## Ca2AcBiO6 [R3]
r²SCAN shifted to the HSE06 gap results
onset of direct absorption at 1 per μm: 3.79 eV
computed onset above band gap: 0.49 eV
onset of direct absorption at 10 per μm: 3.86 eV
direct absorption at 589 nm: 0.00 per μm
efficiency of an ideal solar cell 0.5 μm thick by direct absorption: 0.2 %

## Rb3AuH4 [Pmmn]
r²SCAN shifted to the HSE06 gap results
onset of direct absorption at 1 per μm: 3.02 eV
computed onset above band gap: 0.18 eV
onset of direct absorption at 10 per μm: 3.29 eV
direct absorption at 589 nm: 0.00 per μm
efficiency of an ideal solar cell 0.5 μm thick by direct absorption: 4.5 %

## BiZrNbO6 [P-31c]
r²SCAN shifted to the HSE06 gap with spin–orbit coupling results
onset of direct absorption at 1 per μm: 3.10 eV
computed onset above band gap: 0.39 eV
onset of direct absorption at 10 per μm: 3.84 eV
direct absorption at 589 nm: 0.00 per μm
efficiency of an ideal solar cell 0.5 μm thick by direct absorption: 3.3 %

## K3IrF6 [P2_1/c]
r²SCAN shifted to the HSE06 gap with spin–orbit coupling results
onset of direct absorption at 1 per μm: 8.35 eV
computed onset above band gap: 3.88 eV
onset of direct absorption at 10 per μm: 9.09 eV
direct absorption at 589 nm: 0.00 per μm
efficiency of an ideal solar cell 0.5 μm thick by direct absorption: 0.0 %

## C6H14CuN2O6 [P21]
r²SCAN+rVV10 shifted to the HSE06 gap results
onset of direct absorption at 1 per μm: 3.95 eV
computed onset above band gap: 0.04 eV
onset of direct absorption at 10 per μm: 5.07 eV
direct absorption at 589 nm: 0.00 per μm
efficiency of an ideal solar cell 0.5 μm thick by direct absorption: 0.0 %

## RbGeH3 (germylrubidium) [P2_1/m]
r²SCAN shifted to the HSE06 gap results
onset of direct absorption at 1 per μm: 3.32 eV
computed onset above band gap: 0.15 eV
onset of direct absorption at 10 per μm: 3.49 eV
direct absorption at 589 nm: 0.00 per μm
efficiency of an ideal solar cell 0.5 μm thick by direct absorption: 2.0 %

## BaCd2Ti2O7 [Imm2]
r²SCAN shifted to the HSE06 gap results
onset of direct absorption at 1 per μm: 4.13 eV
computed onset above band gap: 0.85 eV
onset of direct absorption at 10 per μm: 4.21 eV
direct absorption at 589 nm: 0.00 per μm
efficiency of an ideal solar cell 0.5 μm thick by direct absorption: 0.0 %

## Rb3Zr2P5S18 [Cc]
r²SCAN+rVV10 shifted to the HSE06 gap results
onset of direct absorption at 1 per μm: 3.01 eV
computed onset above band gap: 0.11 eV
onset of direct absorption at 10 per μm: 3.53 eV
direct absorption at 589 nm: 0.00 per μm
efficiency of an ideal solar cell 0.5 μm thick by direct absorption: 4.7 %

## CsBiSnBr6 [P312]
r²SCAN+rVV10 shifted to the HSE06 gap results
onset of direct absorption at 1 per μm: 3.42 eV
computed onset above band gap: 0.22 eV
onset of direct absorption at 10 per μm: 4.33 eV
direct absorption at 589 nm: 0.00 per μm
efficiency of an ideal solar cell 0.5 μm thick by direct absorption: 1.6 %

## willemite-type zinc germanate
r²SCAN shifted to the HSE06 gap results
onset of direct absorption at 1 per μm: 4.12 eV
computed onset above band gap: 0.05 eV
onset of direct absorption at 10 per μm: 4.80 eV
direct absorption at 589 nm: 0.00 per μm
efficiency of an ideal solar cell 0.5 μm thick by direct absorption: 0.0 %

## C22H40N2O4 [P-1]
r²SCAN+rVV10 shifted to the HSE06 gap results
onset of direct absorption at 1 per μm: 4.79 eV
computed onset above band gap: 0.01 eV
onset of direct absorption at 10 per μm: 5.60 eV
direct absorption at 589 nm: 0.00 per μm
efficiency of an ideal solar cell 0.5 μm thick by direct absorption: 0.0 %

## RbNa2PbF8 [P2/m]
r²SCAN shifted to the HSE06 gap results
onset of direct absorption at 1 per μm: 4.56 eV
computed onset above band gap: 0.04 eV
onset of direct absorption at 10 per μm: 4.88 eV
direct absorption at 589 nm: 0.00 per μm
efficiency of an ideal solar cell 0.5 μm thick by direct absorption: 0.0 %

## MoB2O6 [C2]
r²SCAN shifted to the HSE06 gap results
onset of direct absorption at 1 per μm: 4.31 eV
computed onset above band gap: 0.12 eV
onset of direct absorption at 10 per μm: 4.53 eV
direct absorption at 589 nm: 0.00 per μm
efficiency of an ideal solar cell 0.5 μm thick by direct absorption: 0.0 %

## ZnInGaO4 (indium gallium zinc oxide) [Cmcm]
r²SCAN shifted to the HSE06 gap results
onset of direct absorption at 1 per μm: 3.03 eV
computed onset above band gap: 0.29 eV
onset of direct absorption at 10 per μm: 4.20 eV
direct absorption at 589 nm: 0.00 per μm
efficiency of an ideal solar cell 0.5 μm thick by direct absorption: 3.7 %

## RbNp(SO4)2 [P2_1/c]
r²SCAN shifted to the HSE06 gap results
onset of direct absorption at 1 per μm: 4.25 eV
computed onset above band gap: 0.17 eV
onset of direct absorption at 10 per μm: 6.15 eV
direct absorption at 589 nm: 0.00 per μm
efficiency of an ideal solar cell 0.5 μm thick by direct absorption: 0.0 %

## C9H3N3 [C2/c]
r²SCAN+rVV10 shifted to the HSE06 gap results
onset of direct absorption at 1 per μm: 4.11 eV
computed onset above band gap: 0.00 eV
onset of direct absorption at 10 per μm: 4.19 eV
direct absorption at 589 nm: 0.00 per μm
efficiency of an ideal solar cell 0.5 μm thick by direct absorption: 0.0 %

## K2(NO2)(NO3) [P1]
r²SCAN shifted to the HSE06 gap results
onset of direct absorption at 1 per μm: 4.33 eV
computed onset above band gap: 0.04 eV
onset of direct absorption at 10 per μm: 6.34 eV
direct absorption at 589 nm: 0.00 per μm
efficiency of an ideal solar cell 0.5 μm thick by direct absorption: 0.0 %

## Li3AgO3 [P4_2/mnm]
r²SCAN shifted to the HSE06 gap results
onset of direct absorption at 1 per μm: 3.09 eV
computed onset above band gap: 0.23 eV
onset of direct absorption at 10 per μm: 3.16 eV
direct absorption at 589 nm: 0.00 per μm
efficiency of an ideal solar cell 0.5 μm thick by direct absorption: 3.4 %

## LiEu3SiO4Cl3 [Pmna]
r²SCAN shifted to the HSE06 gap results
onset of direct absorption at 1 per μm: 3.22 eV
computed onset above band gap: 0.41 eV
onset of direct absorption at 10 per μm: 3.68 eV
direct absorption at 589 nm: 0.00 per μm
efficiency of an ideal solar cell 0.5 μm thick by direct absorption: 2.9 %

## Hg3GeO4 [P1]
r²SCAN+rVV10 shifted to the HSE06 gap results
onset of direct absorption at 1 per μm: 3.29 eV
computed onset above band gap: 0.50 eV
onset of direct absorption at 10 per μm: 3.52 eV
direct absorption at 589 nm: 0.00 per μm
efficiency of an ideal solar cell 0.5 μm thick by direct absorption: 1.9 %

## SrYAgF6 [P-31c]
r²SCAN shifted to the HSE06 gap results
onset of direct absorption at 1 per μm: 6.79 eV
computed onset above band gap: 1.60 eV
onset of direct absorption at 10 per μm: 8.17 eV
direct absorption at 589 nm: 0.00 per μm
efficiency of an ideal solar cell 0.5 μm thick by direct absorption: 0.0 %

## C10H7NS [P-1]
r²SCAN+rVV10 shifted to the HSE06 gap results
onset of direct absorption at 1 per μm: 4.13 eV
computed onset above band gap: 0.09 eV
onset of direct absorption at 10 per μm: 4.23 eV
direct absorption at 589 nm: 0.00 per μm
efficiency of an ideal solar cell 0.5 μm thick by direct absorption: 0.0 %

## Ga8O5(BO4)(BO3)3 [Cm]
r²SCAN shifted to the HSE06 gap results
onset of direct absorption at 1 per μm: 5.87 eV
computed onset above band gap: 1.05 eV
onset of direct absorption at 10 per μm: 7.01 eV
direct absorption at 589 nm: 0.00 per μm
efficiency of an ideal solar cell 0.5 μm thick by direct absorption: 0.0 %

## NaGeBr3 [R3c]
r²SCAN+rVV10 shifted to the HSE06 gap results
onset of direct absorption at 1 per μm: 2.86 eV
computed onset above band gap: 0.11 eV
onset of direct absorption at 10 per μm: 3.40 eV
direct absorption at 589 nm: 0.00 per μm
efficiency of an ideal solar cell 0.5 μm thick by direct absorption: 5.9 %